{"compound": "trigonal GeSc4STe6", "space_group": "P-3m1, no. 164", "method": "r2SCAN+rVV10", "heat of formation [eV per atom]": -1.24}